Benchmark for Sc4Co7Ge6 (Im-3m)

Lattice constant a
- lab: 7.85 Å (U4Re7Si6 type)
- calculated, LDA: 7.66 Å
- calculated, PBE: 7.85 Å